First-principles data

- orthorhombic Au2MgY (space group Amm2): PET-OMAD-S (machine-learned potential) shear modulus (Hill average) 25.47 GPa, Young's modulus (Hill average) 68.98 GPa, energy relative to the P63/mmc structure 95.96 meV/atom, Poisson's ratio (Hill average) 0.354, longitudinal speed of sound in a polycrystal 3.366 km/s, transverse speed of sound in a polycrystal 1.599 km/s
- monoclinic AlHO5Se (space group C2/c): MACE-MPA-0 (machine-learned potential) shear modulus (Hill average) 44.10 GPa, Young's modulus (Hill average) 107.3 GPa, Poisson's ratio (Hill average) 0.217, longitudinal speed of sound in a polycrystal 5.950 km/s, transverse speed of sound in a polycrystal 3.579 km/s, elastic Debye temperature 525.6 K
- CaHgPH (space group P63mc): MACE-MPA-0 (machine-learned potential) shear modulus (Hill average) 28.51 GPa, Young's modulus (Hill average) 72.49 GPa, elastic constant C11 92.09 GPa, elastic constant C12 39.62 GPa, elastic constant C13 33.01 GPa, elastic constant C33 82.01 GPa
- rhombohedral AlCoSr2 (space group R3m), lattice fixed to that of Sr2PdAl: PET-OMat-S (machine-learned potential) shear modulus (Hill average) 4.31 GPa, Young's modulus (Hill average) 10.65 GPa, elastic constant C11 42.79 GPa, elastic constant C12 18.08 GPa, elastic constant C13 -1.23 GPa, elastic constant C33 0.43 GPa
- tetragonal AgHfSi2 (space group P4/nmm), lattice fixed to that of HfCuSi2: SevenNet-l3i5 (machine-learned potential) shear modulus (Hill average) 59.90 GPa, Young's modulus (Hill average) 164.1 GPa, elastic constant C11 308.5 GPa, elastic constant C12 267.0 GPa, elastic constant C13 146.0 GPa, elastic constant C33 238.7 GPa
- YAuPb (space group P63/mmc): SevenNet-0 (machine-learned potential) (remark: doubtful: it relaxed to a cell whose proportions differ from the given one's by over 8%) shear modulus (Hill average) 17.10 GPa, Young's modulus (Hill average) 47.50 GPa, elastic constant C11 111.4 GPa, elastic constant C12 85.00 GPa, elastic constant C13 50.38 GPa, elastic constant C33 77.70 GPa
- Pt2RhCo4Ni (space group P4/mmm): MACE-MPA-0 (machine-learned potential) shear modulus (Hill average) 111.2 GPa, Young's modulus (Hill average) 285.7 GPa, elastic constant C11 321.9 GPa, elastic constant C12 170.9 GPa, elastic constant C13 167.7 GPa, elastic constant C33 331.5 GPa
- tetragonal HgSe2Zn (space group P-4m2): PBEsol+D3(BJ) shear modulus (Hill average) 15.93 GPa, Young's modulus (Hill average) 44.60 GPa, elastic constant C11 96.74 GPa, elastic constant C12 54.46 GPa, elastic constant C13 70.20 GPa
- TaAu5 (space group Cmmm): MACE-MPA-0 (machine-learned potential) (remark: doubtful: it relaxed to a cell whose proportions differ from the given one's by over 8%) shear modulus (Hill average) 27.81 GPa, Young's modulus (Hill average) 78.60 GPa, Poisson's ratio (Hill average) 0.413, longitudinal speed of sound in a polycrystal 3.232 km/s, transverse speed of sound in a polycrystal 1.244 km/s, elastic Debye temperature 160.4 K
- trigonal FeMn2Ni2Pt (space group P3m1): PET-OMat-S (machine-learned potential) shear modulus (Hill average) 34.75 GPa, Young's modulus (Hill average) 95.95 GPa, elastic constant C11 240.6 GPa, elastic constant C12 107.5 GPa, elastic constant C13 59.14 GPa, elastic constant C33 274.0 GPa
- hexagonal MoS2Te2Ti (space group P-6m2), lattice fixed to that of HfMoS2Te2: rev-vdW-DF2 (remark: doubtful: a control may not isolate what it is meant to, or may not be quite as described) shear modulus (Hill average) 17.88 GPa, Young's modulus (Hill average) 44.15 GPa, elastic constant C11 108.0 GPa, elastic constant C12 27.11 GPa, elastic constant C13 8.30 GPa, elastic constant C33 21.87 GPa
- rhombohedral BiMg2O6Sc (space group R3): MACE-MPA-0 (machine-learned potential) shear modulus (Hill average) 72.81 GPa, Young's modulus (Hill average) 186.5 GPa, elastic constant C11 247.7 GPa, elastic constant C12 104.7 GPa, elastic constant C13 87.73 GPa, elastic constant C33 223.4 GPa
- Hf3Sc3Ru4Ir2 (space group P4/mmm): SevenNet-l3i5 (machine-learned potential) shear modulus (Hill average) 49.48 GPa, Young's modulus (Hill average) 136.8 GPa, elastic constant C11 266.2 GPa, elastic constant C12 152.5 GPa, elastic constant C13 159.6 GPa, elastic constant C33 276.2 GPa
- tetragonal Pt7Ta (space group I4/mmm): GFN1-xTB (tight binding) shear modulus (Hill average) 27.77 GPa, Young's modulus (Hill average) 79.65 GPa, elastic constant C11 238.6 GPa, elastic constant C12 187.4 GPa, elastic constant C13 179.3 GPa, elastic constant C33 237.6 GPa
- tetragonal Ag2LiSe4Ta (space group I-4): PET-MAD-S 1.6 (machine-learned potential) shear modulus (Hill average) 10.40 GPa, Young's modulus (Hill average) 28.58 GPa, elastic constant C11 51.44 GPa, elastic constant C12 33.23 GPa, elastic constant C13 31.84 GPa, elastic constant C33 44.34 GPa
- tetragonal LaPt2Zn2 (space group I4/mmm): MACE-MPA-0 (machine-learned potential) shear modulus (Hill average) 21.29 GPa, Young's modulus (Hill average) 59.33 GPa, elastic constant C11 114.6 GPa, elastic constant C12 67.19 GPa, elastic constant C13 86.50 GPa, elastic constant C33 140.9 GPa